Computed values

compound & symmetry & case & theory & remark & result \\
\hline
the aqueous cleavage of the Si-Si bond of Si(OH)3-SiH2CH3 (a cluster model of carbon-doped silicon) by water & - & 3 further explicit waters, in pure water, associative path & ωB97M-V/SMD//B3LYP-D4 & this method missed its lab check & electronic energy change on forming the reactant complex from the isolated reactants -40.1 kJ/mol; E$_{elec}$ rel. to isolated reactants (TS1, Si-O formation, 3 × H transfer) 56.0 kJ/mol; electronic energy of the intermediate adduct with respect to the isolated reactants 3.3 kJ/mol; electronic energy of the second transition state relative to the separated reactants, Si-Si breaks and 4 H transfers 68.4 kJ/mol; ΔE$_{el}$(separated reactants → product complex) -151.8 kJ/mol \\
Sc-doped Σ7 (321)[-111] symmetric tilt grain boundary of bcc Mo & - & replacing Mo, 5.38 solute atoms per nm² & DFT (r2SCAN) & the solute changed the boundary's structure & smallest distance between two Sc atoms 2.73 angstrom; minimum Sc-Mo internuclear distance 2.80 angstrom; Bader-analysis charge state of the scandium solute (negative = electrons gained) 1.31 e; additional expansion perpendicular to the boundary plane vs. the clean boundary 0.13 angstrom \\
gas-phase dissociation Co(CO)2(NO)(NMe3)⁻ (in loosely held pieces) → Co(CO)(NO)(NMe3)⁻ + CO & - & - & ωB97M-V//ωB97X-D3(BJ) & not checked against measurements; spin-contaminated & 0 K dissociation energy 1.15 eV \\
Cl/CoSi$_{2}$(111) (Si-Co-Si trilayer termination) at 16.4 Cl nm⁻², from the clean surface & - & lateral cell area of 1.10 nm² & r2SCAN+rVV10 & a rebuilt layer, which a real surface needn't reach; r2SCAN+rVV10's magnetism here may be an artefact & broken backbonds per supercell 13 \\
pre-reactive complex for the protonolysis reaction Ga(C$_{2}$H$_{5}$)$_{3}$ + CH$_{3}$CH$_{2}$OH → Ga(CH$_{3}$CH$_{2}$O)(C$_{2}$H$_{5}$)$_{2}$ + C$_{2}$H$_{6}$ in the gas phase & - & spin singlet & PW6B95-D3(BJ)//ωB97X-D3(BJ) & not checked against measurements & H$_{rel}$ (298 K, separated reactants as zero) -50.1 kJ/mol \\
tetragonal (P42/nmc) HfO$_{2}$:V,N with V at a cation-site fraction of 12.5% and N at an anion-site fraction of 6.25% & - & relaxed lattice parameters and positions (zero stress), one Hf$_{28}$V$_{4}$O$_{60}$N$_{4}$ SQS, no configurational averaging & r2SCAN+rVV10 & the tetragonal cell is distorted, and is tetragonal only on average & average transverse effective charge Z*$_{T}$ of V 4.87 e; average transverse effective charge Z*$_{T}$ of Hf 5.35 e; average transverse effective charge Z*$_{T}$ of O -2.65 e; average transverse effective charge Z*$_{T}$ of N -2.52 e \\
shorted capacitor of wurtzite Al0.67Sc0.33N (0001) on Mo(110) and under Ti-ended TiN(111) & - & 8 cation planes thick, ordered alloy with zigzag chains of the rarer cation, bcc Mo and rock-salt TiN strained to fit the film, abrupt single-domain model, polarized toward the top interface, planes counted from the interface that the polarization points away from & r2SCAN+rVV10 & not checked against measurements; the top electrode is strained by up to 5.6% & cation ⟨q$_{Bader}$⟩ in cation layer 7 2.22 e; cation ⟨q$_{Bader}$⟩ in cation layer 8 1.74 e \\
regular Si-O bonding site near the all-amorphous interface of Al$_{2}$O$_{3}$ on SiO$_{2}$ & - & 0.4 Å into the amorphous Al2O3 from interface 1, total charge 0, reaction: Si-O + H2O → Si-OH + H-O & r2SCAN + harmonic transition-state theory & one path at one site in one model; only H's modes are counted, with one too many at the saddle; no tunnelling; not checked against measurements & KIE (k$_{H}$/k$_{D}$) of the forward reaction at 125 °C 1.1; KIE (k$_{H}$/k$_{D}$) of the forward reaction at 400 °C 1.0; KIE (k$_{H}$/k$_{D}$) of the reverse reaction at 125 °C 1.0; KIE (k$_{H}$/k$_{D}$) of the reverse reaction at 400 °C 1.0 \\
W2C & P-31m & Cl trapped at a vacancy of C, the lowest of the inequivalent C sites & PBEsol on rescaled r2SCAN geometries & not checked against measurements; includes the vacancy's move to another kind of site & log₁₀ c$_{v}$ for 50% Cl trapping at 100 °C (c$_{v}$ in vacancies per host atom) -11.7; log₁₀ c$_{v}$ for 50% Cl trapping at 400 °C (c$_{v}$ in vacancies per host atom) -6.8; log₁₀ c$_{v}$ for 50% Cl trapping at 800 °C (c$_{v}$ in vacancies per host atom) -4.6 \\
GeO$_{2}$ glass & - & one NH3 molecule, at one cell's bottleneck, in a ring of 9 Ge and 9 O atoms, centred 2.01 Å from the nearest atom of the undisturbed glass, closest contact H to O 2.07 Å & PBE0-D3(BJ) on r2SCAN+rVV10 geometries & not checked against measurements; a learned potential made the glass; a lower path may be missing & permeation barrier (highest point on the lowest-barrier path through the glass, relative to the free gas) 0.26 eV; diffusion activation energy E$_{D}$ (maximum along the most favourable pathway through the glass, measured from the most stable site) 2.01 eV \\
bixbyite In2O3 & Ia-3 & Hg on In's site, on the In site with 6 O neighbours at a mean 2.19 Å, net spin 1 μB at charge 0 and 0 μB at charge -1 & DD-r2SCAN & such values missed their lab check & vertical photoluminescence energy for electron capture at charge 0 0.62 eV; vertical defect-to-conduction-band transition energy, initial charge -1 2.37 eV \\
baddeleyite (ZrO$_{2}$) & - & chlorine–fluorine defect pair ($\mathrm{Cl_{O}}$–$\mathrm{F_{i}}$), charge -1, spin 1/2, on the O site with 3 Zr at a mean 2.09 Å, about C1 symmetry, nucleus: Zr with 7 O at 2.06 to 2.28 Å, 3.16 Å from the atom with the most spin & PBEsol on HSE06 geometries & hardly checked against measurements for such a metal; the orbital term is left out, and may be large; the isotropic part lacks core polarization & anisotropic component (A∥ − A$_{iso}$)/2 of the ⁹¹Zr hyperfine tensor -5.42 MHz \\
amorphous HfAl$_{2}$O$_{5}$ with one added W atom & - & ε$_{F}$ = E$_{g}$/2, referenced to the VBM & DD-PBE0 on r2SCAN geometries & not checked against measurements; a learned potential made the glass; a higher charge may be more stable & thermodynamically stable charge state 4 e \\
reaction NH* → H* + N* on Al/Co-terminated CoAl(110) precovered with 14.3 Al per nm² & - & simulation cell of 0.91 nm² in the surface plane & r2SCAN+rVV10//rev-vdW-DF2 & the same calculation in rev-vdW-DF2 missed its lab check on clean surfaces' barriers; the surface itself rearranges; the slab's lower magnetic state isn't used & reverse activation energy relative to the separately adsorbed products 1.77 eV \\
one Ta atom on free-standing monolayer 1H-MoS2 with two S vacancies, one in each face and as close as they can be, at 4% biaxial tension & - & - & HSE06+rVV10 on r2SCAN+rVV10 geometries & the same calculation in r2SCAN+rVV10 missed its lab check & E$_{b}$ at the lowest-energy site, relative to the free atom (positive = bound) 7.96 eV; transition-state energy relative to the isolated atom, for passage through the sheet -6.39 eV; energy at the most stable site relative to an adatom on the pristine sheet -4.45 eV; energy at the through-sheet saddle point with respect to an adatom on the defect-free sheet -2.88 eV \\
cubic TiN & Fm-3m, no. 225 & (7 11 9)-oriented surface, bulk-terminated steps on N-terminated (111) terraces, second most stable edge termination in PBEsol at chemical potentials midway between the elemental limits, lowest-coordinated atom N (CN = 2), stoichiometric & RPBE on rescaled PBEsol geometries & not checked against measurements & WF 6.41 eV \\
gas-phase dissociative ionization of the ScCl$_{3}$–pyridine complex to the pyridine radical cation, neutral ScCl$_{3}$ and 2 electrons & - & py: pyridine & B2GP-PLYP-D3(BJ)//ωB97X-D3(BJ) & not checked against measurements & thermochemical onset at 0 K 10.98 eV \\
amorphous GeO$_{2}$ with one added Ni atom & - & +1 charge state, Fermi level at the middle of the gap, averaged over supercells using the most stable site in each & r2SCAN+rVV10 on r2SCAN geometries & not checked against measurements; a learned potential made the glass & E$_{sol}$ (ref. bulk Ni) 0.46 eV; solution energy relative to an isolated Ni atom -4.39 eV \\
zinc-blende Si$_{0.5}$Ge$_{0.5}$ & F-43m, no. 216 & tin–vacancy defect pair ($\mathrm{Sn_{Ge}}$–$\mathrm{Vac_{Si}}$), an ordered alloy, charge +1, spin 1/2, about Cs symmetry, nucleus: Sn with 3 Si at 2.68 to 2.71 Å, part of the defect, 3.21 Å from the atom with the most spin & hybrid DFT (HSE06) & sensitive to the k-mesh; rough, as it's sensitive to the k-mesh; the isotropic part lacks core polarization & smallest-magnitude ¹¹⁹Sn A-tensor principal component 196 MHz; intermediate-magnitude principal component of the tin-119 hyperfine interaction 204 MHz; principal ¹¹⁹Sn hyperfine coupling constant of largest magnitude 240 MHz \\
near-interfacial H_i defect in the a-SiO$_{2}$/single-layer MoS$_{2}$ heterostructure & - & depth 0.4 Å in 1L-MoS$_{2}$ (from interface 1), 1 O neighbours at q = +1, 1 S neighbours at q = -1 & HSE06+D3(BJ) & one site in one model; its depth differs with its charge; this method missed its lab check & defect effective U parameter centered on charge state 0 0.23 eV \\
Ru monomer at an A step (square microfacet) on Ru(0001), with Co at every third edge site & - & - & transition-state theory on RPBE with PBEsol's prefactor & the same calculation in r2SCAN+rVV10 missed its lab check on barriers; functionals disagree on its spin; the added element's arrangement is assumed; the prefactor is assumed, and may be tenfold off & push-out rate per path for descending the step at 25 °C 500 s⁻¹; push-out rate per path for descending the step at 100 °C 47000 s⁻¹; push-out rate per path for descending the step at 250 °C 8.6e+06 s⁻¹; push-out rate per path for descending the step at 400 °C 1.5e+08 s⁻¹ \\
the gas-phase ligand exchange BCl(CH2CH3)2 + Zn(C2H5)2 → B(CH2CH3)3 + Zn(C2H5)Cl & - & - & transition-state theory with Eckart tunneling on PBE0-D3(BJ)//ωB97X-D3(BJ) & not checked against measurements; overstated, as the saddle lies below the reactants & log10(k$_{∞}$/cm³ molecule⁻¹ s⁻¹) at 100 °C -17.0; log10(k$_{∞}$/cm³ molecule⁻¹ s⁻¹) at 200 °C -16.9; log10(k$_{∞}$/cm³ molecule⁻¹ s⁻¹) at 300 °C -16.7; log10(k$_{∞}$/cm³ molecule⁻¹ s⁻¹) at 400 °C -16.6 \\
perovskite-type CaTiO$_{3}$ co-doped on the Ti sublattice with 1 Sc and 1 Ta per 8 formula units & - & lowest-energy configuration found, zero stress, space group P1, pseudocubic axes a ≤ b ≤ c, single-domain response at 0 K and constant strain & DFT-PBEsol & the same calculation in r2SCAN+rVV10 missed its lab check; functionals disagree on how polar it is; the cell is polar, so this may be a frozen ferroelectric's response; r2SCAN+rVV10 overestimates undoped CaTiO3's permittivity & middle eigenvalue of the static dielectric tensor 109; highest principal value of the static permittivity tensor 154 \\
elementary step Si$_{3}$H$_{8}$* → SiH$_{3}$SiH$_{2}$* + SiH$_{3}$* on the Si-terminated tetragonal WSi$_{2}$(112) slab bearing 4.8 CH$_{3}$ species per nm² & - & simulation cell of 1.24 nm² in the surface plane & optB88-vdW//rev-vdW-DF2 & the same calculation in rev-vdW-DF2 missed its lab check on clean surfaces' barriers; the barrier may be too high, as the path starts above the reactants' lowest state; the layer rearranges into a higher form than its reference, and a lower one may exist; DFT didn't follow the whole path & forward barrier E$_{a}$,fwd, referenced to the adsorbed reactant 1.74 eV; saddle-point energy with respect to the gaseous reactant 1.23 eV; transition-state destabilisation relative to the clean surface, both energies referenced to the gas (positive = less stable) 1.25 eV \\